r2SCAN+rVV10 predicts that K3CeSb2Te6 [C2/m] has a magnetic moment per atom of 0.08 μ_B/atom. r2SCAN+rVV10 predicts that monoclinic C₁₀H₈I₂N₂O₂Pb [C2/c] has an energy above the ground-state hull of 346 meV atom⁻¹, an E_coh per atom of 4.79 eV atom⁻¹, a ρ_calc of 3.17 g/cm^3 and a ΔHf (incl. SOC) of -0.094 eV atom⁻¹. r2SCAN predicts that Nd2MoO4(SeO3)2 [P-1] has a mean Bader effective charge QB of Nd of 2.33 e, a mean Bader effective charge QB of Mo of 2.74 e, a mean Bader effective charge QB of Se of 2.10 e and a mean Bader effective charge QB of O of -1.16 e. r2SCAN+U predicts that MnTiGeO6 [P42nm] has an E_form of -2.33 eV atom⁻¹.